Relaxed structures from a DFT study of a Si dangling bond (backed by three O) near the interface of SiO2 on Si(001)

They can include metastable forms and reference structures, such as a clean host or a free molecule. Learned potentials proposed many of the starting structures, and made any amorphous part.

A reaction's end (H8NO86Si166, net moment 1 μB), relaxed in r2SCAN:
261
Lattice="12.1738 0 0 0 12.1738 0 -0.3008 0.1299 29.8115" pbc="T T T"
O 5.986 6.073 0.095
Si 9.364 11.25 0.117
O 3.819 1.395 0.196
Si 2.472 8.954 0.426
Si 2.272 0.926 0.546
O 10.426 10.094 0.481
Si 4.502 5.557 0.648
Si 11.741 7.685 0.634
Si 7.12 10.57 0.634
Si 5.297 1.924 0.696
Si 11.917 3.91 0.734
Si 7.47 6.62 0.681
Si 9.569 3.29 0.894
O 9.884 0.32 0.994
Si 2.329 10.987 1.69
Si 3.528 7.34 1.834
Si 6.119 0.084 1.926
Si 7.21 8.592 1.935
Si 10.918 9.435 1.928
Si 1.126 2.436 1.952
Si 8.422 4.967 2.039
Si 12.11 5.871 1.98
Si 4.832 3.736 2.072
Si 9.667 1.398 2.215
Si 5.335 8.009 3.248
Si 0.52 10.419 3.17
Si 4.181 11.562 3.152
Si 2.928 3.14 3.317
Si 1.77 6.64 3.262
Si 9.048 9.094 3.333
Si 7.813 0.69 3.434
Si 11.587 1.783 3.448
Si 6.651 4.285 3.415
Si 10.258 5.556 3.389
Si 1.129 8.548 4.547
Si 3.551 1.221 4.569
Si 4.757 9.804 4.636
Si 10.883 3.677 4.696
Si 2.369 4.915 4.726
Si 5.998 6.178 4.65
Si 8.446 10.961 4.673
Si -0.045 12.111 4.727
Si 7.211 2.481 4.793
Si 9.656 7.342 4.763
Si 1.784 0.609 6.023
Si 5.338 1.832 6.027
Si 4.205 5.527 6.044
Si 11.526 7.97 6.023
Si 2.934 9.153 5.977
Si 6.599 10.367 6.018
Si 9.07 3.071 6.084
Si 0.526 4.303 6.053
Si 7.805 6.732 6.066
Si 10.264 11.556 6.052
Si 9.67 1.226 7.403
Si 1.145 2.452 7.375
Si 4.778 3.674 7.384
Si 8.432 4.901 7.419
Si -0.073 6.133 7.394
Si 3.568 7.351 7.38
Si 7.206 8.557 7.412
Si 10.88 9.753 7.423
Si 2.359 10.963 7.382
Si 5.99 12.192 7.383
Si 7.825 0.634 8.742
Si 2.959 3.074 8.747
Si 4.173 11.569 8.75
Si 11.495 1.854 8.752
Si 6.601 4.268 8.762
Si 10.272 5.518 8.756
Si 1.752 6.723 8.751
Si 5.388 7.932 8.77
Si 9.042 9.14 8.776
Si 0.532 10.39 8.762
Si -0.075 0.047 10.124
Si 3.561 1.239 10.099
Si 7.232 2.454 10.123
Si 10.896 3.689 10.115
Si 2.368 4.896 10.118
Si 5.984 6.088 10.14
Si 9.635 7.301 10.144
Si 1.12 8.544 10.099
Si 4.782 9.759 10.122
Si 8.435 10.99 10.108
Si 2.946 9.131 11.449
Si 1.746 0.655 11.488
Si 5.391 1.837 11.453
Si 9.061 3.096 11.474
Si 0.564 4.271 11.48
Si 4.165 5.488 11.525
Si 7.81 6.673 11.514
Si 11.477 7.92 11.465
Si 6.608 10.386 11.466
Si 10.259 11.616 11.462
Si 9.68 1.286 12.826
Si -0.039 6.096 12.819
Si 7.181 8.541 12.797
Si 10.83 9.759 12.782
Si 2.327 10.953 12.776
Si 5.995 12.211 12.831
Si 1.181 2.476 12.901
Si 4.798 3.627 12.851
Si 8.442 4.861 12.923
Si 3.527 7.339 12.861
Si 8.986 9.184 14.134
Si 0.499 10.318 14.11
Si 4.138 11.539 14.138
Si 7.83 0.729 14.167
Si 11.494 1.888 14.226
Si 10.351 5.507 14.2
Si 5.364 7.972 14.179
Si 3.045 2.998 14.3
Si 6.568 4.22 14.278
Si 1.734 6.685 14.264
Si -0.106 12.144 15.445
Si 5.974 6.156 15.499
Si 9.716 7.393 15.461
Si 8.37 11.051 15.453
Si 3.58 1.082 15.641
Si 10.908 3.699 15.638
Si 2.5 4.879 15.613
Si 1.047 8.534 15.575
Si 4.767 9.778 15.571
Si 7.149 2.383 15.735
Si 7.936 6.572 16.669
Si 10.274 11.426 16.745
Si 1.774 0.076 16.824
Si 2.826 9.339 16.835
Si 6.442 10.913 16.792
Si 8.872 3.537 16.883
Si 0.668 4.3 16.912
Si 11.247 8.463 16.903
Si 5.547 1.035 16.979
Si 4.303 5.57 17.028
O 8.266 5.043 17.161
O 10.746 9.958 17.318
O 2.288 10.787 17.435
O 0.392 5.748 17.614
H 4.796 4.374 17.78
H 10.026 0.139 17.916
O 7.831 7.595 17.946
O 1.019 3.321 18.193
O 3.067 8.444 18.221
O 6.882 10.151 18.203
O 1.299 0.716 18.267
O 9.208 3.072 18.43
O 11.364 7.836 18.421
Si 4.147 7.3 18.663
Si 11.674 6.314 18.824
Si 7.03 8.666 18.834
Si 1.59 2.093 19.047
O 10.317 5.464 18.954
O 5.533 8.077 19.024
Si 4.626 1.383 19.157
O 3.2 2.198 19.26
H 1.991 10.743 19.433
Si 9.653 4.132 19.574
O 4.329 12.037 19.789
O 5.628 2.138 20.186
O 0.334 6.242 20.193
O 3.704 6.724 20.16
O 7.848 8.813 20.226
O 0.801 1.941 20.468
O 10.785 3.424 20.459
O 8.405 4.601 20.462
N 1.968 10.842 20.463
H 1.219 11.506 20.667
O 6.074 5.71 20.79
H 1.72 9.919 20.869
H 2.445 7.773 20.964
O 8 1.474 21.088
O 8.74 11.156 21.133
Si 3.594 11.418 21.074
O 10.604 0.884 21.151
Si 11.542 2.22 21.179
Si 4.72 6.349 21.392
Si 6.548 2.033 21.508
Si 7.269 4.915 21.535
O 1.685 8.121 21.466
Si 8.136 9.71 21.536
Si 0.515 6.983 21.604
Si 9.117 0.454 21.66
O 4.221 10.088 21.687
O 11.346 7.752 22.029
O 6.709 3.514 22.139
O 3.315 0.343 22.204
O 5.081 7.699 22.201
O 4.011 5.246 22.329
O 6.727 9.852 22.313
O 9.191 9.055 22.549
O 5.828 1.058 22.605
O 0.865 5.808 22.646
Si 5.269 9.245 22.608
O 11.793 2.687 22.706
O 7.765 5.848 22.765
Si 4.322 1.148 23.217
O 3.877 2.688 23.162
O 9.944 4.562 23.174
Si 10.403 8.26 23.231
O 9.037 0.553 23.273
Si 3.869 4.238 23.589
Si 11.002 3.537 23.838
Si 8.952 5.652 23.853
O 9.776 7.024 24.07
Si 1.091 5.366 24.178
O 11.307 9.158 24.236
O 4.987 9.427 24.193
O 2.442 4.508 24.277
O 11.317 0.245 24.448
Si 9.867 0.946 24.598
O 4.236 0.446 24.67
O -0.107 4.399 24.692
O 5.035 4.505 24.682
O 10.129 2.534 24.75
O 1.703 11.979 24.97
O 1.174 6.704 25.053
O 4.803 7.052 25.12
O 8.393 5.126 25.261
Si 5.438 8.5 25.461
O 7.064 8.493 25.596
Si 0.224 12.166 25.615
Si 3.089 12.277 25.774
O 9.09 0.452 25.897
Si 4.942 5.621 25.86
Si 11.18 9.386 25.851
O 9.584 9.418 26.078
O -0.254 10.766 26.309
Si 1.128 7.397 26.513
O 2.262 8.551 26.524
O 0.324 1.333 26.555
O 11.866 8.146 26.65
Si 8.071 9.27 26.619
O 2.913 1.409 26.718
Si 7.753 5.085 26.745
O 6.281 5.754 26.737
O 3.338 11.014 26.738
O 3.663 5.264 26.755
O 7.46 10.762 26.784
O 4.824 8.971 26.883
O 7.458 3.562 27.175
Si 8.285 12.1 27.181
Si 3.338 9.49 27.283
Si 1.564 1.938 27.464
O 1.753 3.559 27.606
O 1.387 6.219 27.608
O 7.278 1.047 27.734
O 8.735 5.895 27.747
Si 2.48 5.014 27.824
O 8.168 8.481 28.02
Si 7.288 2.523 28.4
O 9.322 11.714 28.354
Si 8.743 7.163 28.799
O 1.279 1.207 28.877
O 3.041 9.395 28.864
H -0.159 4.275 29.134
O 5.892 2.609 29.228
H 6.044 10.488 29.192
O 8.567 2.806 29.335
O 3.177 5.156 29.273
O 10.277 7.438 29.31
O 0.681 8.462 29.803

A reaction's end (H8NO86Si166, net moment 1 μB), relaxed in r2SCAN:
261
Lattice="12.1738 0 0 0 12.1738 0 -0.3008 0.1299 29.8115" pbc="T T T"
O 0.975 8.324 0.002
O 5.981 6.066 0.102
Si 9.369 11.248 0.105
O 3.818 1.387 0.211
Si 2.469 8.949 0.404
Si 2.268 0.92 0.538
O 10.426 10.087 0.472
Si 4.492 5.548 0.638
Si 11.738 7.674 0.635
Si 7.123 10.564 0.624
Si 5.297 1.919 0.696
Si 11.915 3.908 0.729
Si 7.468 6.613 0.673
Si 9.568 3.281 0.891
O 9.887 0.302 1.01
Si 2.33 10.98 1.682
Si 3.526 7.338 1.822
Si 6.121 0.077 1.921
Si 1.122 2.432 1.946
Si 7.211 8.587 1.929
Si 10.914 9.432 1.919
Si 8.421 4.962 2.035
Si 12.11 5.865 1.984
Si 4.829 3.733 2.07
Si 9.669 1.391 2.216
Si 4.181 11.559 3.146
Si 5.332 8.008 3.239
Si 0.52 10.417 3.163
Si 2.925 3.139 3.314
Si 1.772 6.64 3.259
Si 9.046 9.093 3.328
Si 7.811 0.688 3.432
Si 11.588 1.782 3.447
Si 6.649 4.282 3.411
Si 10.254 5.553 3.386
Si 1.129 8.549 4.542
Si 3.55 1.219 4.562
Si 5.997 6.178 4.641
Si 4.757 9.803 4.628
Si 10.881 3.677 4.693
Si 2.369 4.916 4.722
Si 8.446 10.96 4.668
Si -0.044 12.109 4.722
Si 7.209 2.48 4.788
Si 9.656 7.343 4.758
Si 1.783 0.609 6.018
Si 5.335 1.834 6.021
Si 0.524 4.306 6.047
Si 4.205 5.529 6.039
Si 11.525 7.971 6.018
Si 2.933 9.157 5.972
Si 6.598 10.369 6.011
Si 10.264 11.557 6.046
Si 9.068 3.072 6.079
Si 7.804 6.736 6.058
Si 9.671 1.228 7.398
Si 1.144 2.454 7.369
Si 4.778 3.677 7.382
Si 8.431 4.904 7.413
Si -0.072 6.135 7.391
Si 3.568 7.354 7.378
Si 7.206 8.56 7.409
Si 10.88 9.756 7.418
Si 2.36 10.966 7.382
Si 5.987 12.195 7.379
Si 7.823 0.639 8.735
Si 11.495 1.857 8.744
Si 2.957 3.079 8.741
Si 10.271 5.523 8.749
Si 1.753 6.727 8.748
Si 4.173 11.574 8.749
Si 6.601 4.273 8.758
Si 5.388 7.941 8.767
Si 9.043 9.145 8.772
Si 0.531 10.395 8.758
Si -0.076 0.053 10.119
Si 3.561 1.247 10.093
Si 7.231 2.46 10.114
Si 10.895 3.693 10.107
Si 2.371 4.9 10.113
Si 5.985 6.095 10.132
Si 9.636 7.306 10.137
Si 1.122 8.55 10.094
Si 4.784 9.766 10.119
Si 8.433 10.997 10.101
Si 5.391 1.847 11.448
Si 2.946 9.139 11.445
Si 1.745 0.662 11.484
Si 9.059 3.105 11.468
Si 0.564 4.278 11.473
Si 4.168 5.497 11.521
Si 7.811 6.681 11.509
Si 11.477 7.929 11.461
Si 6.609 10.396 11.466
Si 10.255 11.626 11.457
Si 9.674 1.298 12.822
Si -0.038 6.102 12.812
Si 7.185 8.549 12.794
Si 10.828 9.769 12.773
Si 2.33 10.963 12.773
Si 5.994 12.224 12.831
Si 1.183 2.486 12.893
Si 4.806 3.64 12.851
Si 8.439 4.868 12.921
Si 3.53 7.349 12.856
Si 8.987 9.198 14.129
Si 0.496 10.33 14.095
Si 4.139 11.553 14.136
Si 7.826 0.748 14.167
Si 11.489 1.907 14.21
Si 10.347 5.518 14.188
Si 5.37 7.98 14.173
Si 3.048 3.015 14.288
Si 6.574 4.228 14.287
Si 1.734 6.696 14.251
Si 8.365 11.066 15.446
Si -0.106 12.162 15.423
Si 5.97 6.166 15.502
Si 9.716 7.404 15.451
Si 3.593 1.106 15.631
Si 10.911 3.716 15.632
Si 2.505 4.893 15.606
Si 1.047 8.545 15.557
Si 4.773 9.785 15.558
Si 7.144 2.391 15.755
Si 7.937 6.592 16.667
Si 10.278 11.44 16.73
Si 1.775 0.112 16.803
Si 2.826 9.349 16.818
Si 6.438 10.93 16.791
Si 8.883 3.553 16.894
Si 0.671 4.324 16.913
Si 11.255 8.465 16.898
Si 5.534 1.051 17.013
Si 4.303 5.569 17.034
O 8.28 5.062 17.141
O 10.744 9.963 17.271
O 2.304 10.819 17.308
O 0.397 5.778 17.595
H 4.797 4.34 17.725
H 10.034 0.153 17.9
O 7.841 7.622 17.93
O 1.28 0.75 18.225
O 1.016 3.336 18.168
O 3.058 8.408 18.153
O 6.888 10.162 18.187
O 9.232 3.102 18.433
O 11.364 7.849 18.41
Si 4.137 7.303 18.668
Si 11.706 6.337 18.837
Si 7.023 8.679 18.831
Si 1.581 2.106 19.045
O 10.355 5.476 18.968
O 5.527 8.085 18.974
Si 4.587 1.356 19.211
O 3.19 2.229 19.228
Si 9.664 4.158 19.595
H 1.471 11.152 19.727
O 4.266 12.037 19.789
O 5.608 2.136 20.201
O 0.403 6.283 20.179
O 3.709 6.734 20.157
O 7.824 8.818 20.224
O 0.783 2.005 20.448
O 8.394 4.651 20.434
O 10.764 3.446 20.505
N 1.963 10.8 20.529
O 6.067 5.74 20.803
H 1.514 10.02 20.982
Si 3.438 11.376 21.05
O 10.581 0.894 21.111
O 7.997 1.483 21.066
H 2.425 7.867 21.089
O 8.714 11.155 21.118
Si 11.533 2.215 21.182
Si 4.708 6.376 21.411
Si 6.548 2.034 21.513
Si 7.264 4.934 21.529
Si 8.132 9.706 21.543
Si 9.107 0.453 21.636
Si 0.533 6.902 21.661
O 1.709 8.012 21.721
O 4.243 10.151 21.741
H 11.744 10.722 21.96
O 6.722 3.526 22.119
O 11.328 7.624 22.065
O 3.352 0.376 22.178
O 5.064 7.724 22.215
O 4.009 5.261 22.344
O 6.752 9.821 22.361
O 9.226 9.043 22.509
O 5.874 1.075 22.639
O 0.799 5.647 22.642
Si 5.254 9.281 22.622
O 11.768 2.647 22.723
O 7.776 5.845 22.768
Si 4.338 1.134 23.192
O 3.915 2.69 23.165
O 9.972 4.577 23.207
Si 10.403 8.232 23.228
O 9.032 0.544 23.252
Si 3.888 4.231 23.59
Si 10.997 3.509 23.857
Si 8.953 5.653 23.864
O 9.734 7.042 24.11
Si 1.085 5.29 24.186
O 11.306 9.133 24.233
O 4.998 9.431 24.223
O 2.467 4.489 24.306
O 11.292 0.23 24.463
Si 9.844 0.932 24.585
O 4.244 0.447 24.666
O -0.088 4.313 24.742
O 5.056 4.506 24.686
O 10.093 2.519 24.755
O 1.142 6.659 25.027
O 1.696 11.984 24.956
O 4.809 7.044 25.14
O 8.384 5.11 25.266
Si 5.445 8.494 25.469
O 7.072 8.471 25.617
Si 0.221 12.152 25.603
Si 3.09 12.266 25.745
Si 11.188 9.37 25.842
O 9.05 0.437 25.88
Si 4.951 5.611 25.866
O 9.594 9.419 26.097
O -0.24 10.746 26.303
Si 1.126 7.366 26.479
O 2.272 8.509 26.5
O 0.317 1.313 26.56
O 11.873 8.128 26.645
Si 8.081 9.255 26.623
O 2.914 1.381 26.723
Si 7.752 5.069 26.745
O 3.322 10.992 26.71
O 3.68 5.241 26.771
O 6.283 5.738 26.762
O 7.457 10.74 26.814
O 4.829 8.957 26.899
O 7.464 3.545 27.181
Si 8.275 12.088 27.175
Si 3.331 9.472 27.253
Si 1.563 1.916 27.451
O 1.756 3.537 27.614
O 1.387 6.196 27.589
O 7.266 1.027 27.753
Si 2.48 4.995 27.813
O 8.738 5.869 27.758
O 8.181 8.47 28.031
Si 7.286 2.508 28.399
O 9.327 11.728 28.351
Si 8.745 7.144 28.793
O 3.018 9.389 28.842
O 1.276 1.199 28.879
H -0.158 4.279 29.132
O 5.894 2.609 29.238
H 6.033 10.478 29.194
O 8.563 2.786 29.346
O 3.16 5.147 29.278
O 10.275 7.413 29.324

A reaction's end (H8NO86Si166, net moment 1 μB), relaxed in r2SCAN:
261
Lattice="12.1738 0 0 0 12.1738 0 -0.3008 0.1299 29.8115" pbc="T T T"
O 0.976 8.325 0.005
O 5.981 6.068 0.103
Si 9.37 11.249 0.11
O 3.819 1.388 0.213
Si 2.47 8.95 0.407
Si 2.269 0.921 0.54
O 10.427 10.086 0.477
Si 4.492 5.551 0.64
Si 11.739 7.675 0.637
Si 7.125 10.566 0.627
Si 5.298 1.921 0.698
Si 11.916 3.909 0.731
Si 7.469 6.615 0.673
Si 9.569 3.282 0.894
O 9.889 0.302 1.015
Si 2.331 10.982 1.684
Si 3.527 7.34 1.825
Si 6.122 0.078 1.924
Si 1.123 2.433 1.948
Si 7.212 8.588 1.931
Si 10.916 9.431 1.923
Si 8.422 4.963 2.036
Si 12.111 5.866 1.987
Si 4.83 3.735 2.071
Si 9.67 1.393 2.22
Si 4.181 11.56 3.148
Si 5.333 8.01 3.242
Si 0.521 10.418 3.166
Si 2.926 3.14 3.316
Si 1.773 6.641 3.262
Si 9.047 9.094 3.331
Si 7.812 0.689 3.434
Si 6.65 4.284 3.412
Si 10.255 5.554 3.388
Si 11.589 1.783 3.45
Si 1.13 8.55 4.544
Si 3.551 1.22 4.564
Si 5.998 6.179 4.644
Si 4.757 9.804 4.631
Si 10.882 3.679 4.696
Si 2.37 4.917 4.724
Si 8.447 10.962 4.67
Si -0.043 12.11 4.725
Si 7.21 2.481 4.79
Si 9.657 7.344 4.761
Si 1.784 0.61 6.02
Si 5.336 1.835 6.023
Si 0.525 4.307 6.049
Si 4.206 5.53 6.041
Si 11.526 7.972 6.021
Si 2.934 9.158 5.974
Si 6.599 10.37 6.013
Si 10.265 11.558 6.048
Si 9.069 3.073 6.081
Si 7.805 6.737 6.061
Si 9.671 1.229 7.4
Si 1.145 2.455 7.371
Si 4.779 3.678 7.384
Si 8.431 4.904 7.415
Si -0.071 6.136 7.394
Si 3.569 7.355 7.38
Si 7.207 8.561 7.412
Si 10.881 9.757 7.42
Si 2.36 10.967 7.384
Si 5.988 12.196 7.381
Si 7.824 0.64 8.737
Si 11.495 1.858 8.746
Si 2.958 3.08 8.743
Si 6.601 4.274 8.76
Si 10.271 5.524 8.752
Si 1.754 6.728 8.751
Si 5.389 7.941 8.77
Si 9.044 9.146 8.775
Si 0.532 10.396 8.761
Si 4.174 11.575 8.751
Si -0.076 0.054 10.121
Si 3.562 1.248 10.096
Si 7.232 2.461 10.116
Si 10.895 3.694 10.109
Si 2.371 4.901 10.115
Si 5.986 6.096 10.134
Si 9.637 7.307 10.139
Si 1.123 8.551 10.097
Si 4.785 9.768 10.121
Si 8.433 10.998 10.104
Si 2.947 9.14 11.448
Si 1.745 0.663 11.486
Si 5.392 1.848 11.451
Si 9.059 3.106 11.47
Si 0.565 4.279 11.475
Si 4.169 5.498 11.523
Si 7.812 6.682 11.511
Si 11.477 7.929 11.463
Si 6.609 10.397 11.468
Si 10.256 11.628 11.46
Si 9.674 1.299 12.825
Si -0.037 6.103 12.814
Si 7.185 8.55 12.796
Si 10.828 9.77 12.775
Si 2.33 10.964 12.775
Si 5.995 12.225 12.834
Si 1.183 2.486 12.896
Si 4.806 3.641 12.854
Si 8.44 4.868 12.922
Si 3.531 7.35 12.859
Si 8.987 9.2 14.13
Si 0.496 10.33 14.098
Si 4.139 11.554 14.138
Si 7.826 0.75 14.17
Si 11.489 1.907 14.213
Si 10.348 5.517 14.19
Si 5.37 7.981 14.176
Si 3.049 3.015 14.29
Si 6.574 4.229 14.289
Si 1.735 6.696 14.253
Si 9.715 7.404 15.449
Si 8.365 11.068 15.448
Si -0.106 12.163 15.426
Si 5.971 6.167 15.505
Si 3.593 1.107 15.633
Si 10.913 3.717 15.636
Si 2.506 4.893 15.608
Si 1.048 8.545 15.559
Si 4.772 9.786 15.56
Si 7.145 2.394 15.759
Si 7.938 6.595 16.669
Si 10.278 11.439 16.733
Si 1.775 0.113 16.805
Si 2.825 9.35 16.821
Si 6.437 10.932 16.792
Si 8.884 3.556 16.898
Si 0.675 4.323 16.918
Si 11.254 8.461 16.896
Si 5.534 1.052 17.015
Si 4.303 5.569 17.036
O 8.286 5.066 17.147
O 10.742 9.96 17.27
O 2.305 10.82 17.311
O 0.403 5.779 17.599
H 4.797 4.339 17.727
H 10.035 0.147 17.907
O 7.841 7.626 17.931
O 1.281 0.752 18.227
O 1.019 3.337 18.175
O 3.057 8.408 18.154
O 6.886 10.165 18.188
O 9.232 3.103 18.436
O 11.358 7.844 18.408
Si 4.136 7.303 18.671
Si 11.714 6.337 18.843
Si 7.021 8.682 18.832
O 10.37 5.468 18.984
O 5.527 8.086 18.975
Si 1.583 2.106 19.051
Si 4.588 1.354 19.214
O 3.192 2.227 19.235
Si 9.665 4.154 19.602
H 1.477 11.177 19.733
O 4.267 12.033 19.788
O 5.614 2.129 20.204
O 0.421 6.301 20.179
O 3.707 6.734 20.158
O 7.822 8.822 20.225
H 11.209 10.073 20.209
O 8.393 4.656 20.435
O 0.783 2.003 20.453
O 10.751 3.428 20.516
N 1.967 10.81 20.529
O 6.066 5.746 20.806
H 1.45 10.117 21.046
O 10.592 0.877 21.133
O 8.009 1.497 21.074
H 2.41 7.932 21.105
O 8.697 11.163 21.125
Si 3.442 11.378 21.054
Si 11.534 2.206 21.192
Si 4.703 6.377 21.413
Si 6.554 2.038 21.517
Si 7.264 4.939 21.53
Si 8.13 9.707 21.545
Si 9.108 0.455 21.647
Si 0.541 6.903 21.668
O 4.249 10.151 21.742
O 1.706 8.021 21.759
O 6.72 3.531 22.12
O 11.326 7.609 22.069
O 3.364 0.374 22.186
O 5.057 7.722 22.222
O 4.008 5.258 22.345
O 6.754 9.808 22.372
O 9.238 9.051 22.5
O 5.885 1.077 22.645
O 0.805 5.641 22.641
Si 5.252 9.278 22.628
O 11.774 2.65 22.729
O 7.778 5.847 22.77
Si 4.35 1.134 23.199
O 3.923 2.689 23.169
O 9.976 4.583 23.211
Si 10.403 8.231 23.227
O 9.028 0.544 23.263
Si 3.892 4.231 23.593
Si 11.001 3.513 23.86
Si 8.953 5.656 23.866
O 9.727 7.049 24.114
Si 1.091 5.289 24.186
O 11.309 9.139 24.223
O 4.994 9.433 24.228
O 2.471 4.485 24.309
O 11.297 0.235 24.46
Si 9.848 0.936 24.59
O 4.253 0.449 24.673
O -0.085 4.317 24.746
O 5.06 4.51 24.687
O 10.094 2.524 24.757
O 1.15 6.661 25.022
O 1.702 11.99 24.955
O 4.81 7.047 25.145
O 8.385 5.111 25.268
Si 5.445 8.497 25.473
O 7.073 8.475 25.617
Si 0.226 12.156 25.601
Si 3.095 12.269 25.749
Si 11.192 9.373 25.833
O 9.061 0.441 25.89
Si 4.954 5.613 25.869
O 9.598 9.421 26.09
O -0.235 10.748 26.297
Si 1.129 7.368 26.474
O 2.275 8.511 26.501
O 0.32 1.315 26.56
O 11.876 8.13 26.635
Si 8.086 9.257 26.621
O 2.917 1.384 26.727
Si 7.754 5.07 26.747
O 3.322 10.994 26.713
O 3.683 5.24 26.774
O 6.285 5.74 26.765
O 7.463 10.742 26.813
O 4.831 8.961 26.903
O 7.465 3.545 27.183
Si 8.28 12.09 27.18
Si 3.332 9.474 27.256
Si 1.565 1.919 27.453
O 1.757 3.539 27.616
O 1.388 6.197 27.585
O 7.269 1.027 27.756
Si 2.481 4.997 27.814
O 8.741 5.869 27.76
O 8.188 8.471 28.028
Si 7.288 2.508 28.402
O 9.329 11.728 28.357
Si 8.748 7.146 28.793
O 3.018 9.39 28.844
O 1.277 1.201 28.881
H -0.157 4.28 29.134
O 5.895 2.609 29.24
H 6.037 10.48 29.196
O 8.564 2.787 29.349
O 3.159 5.152 29.28
O 10.278 7.413 29.326
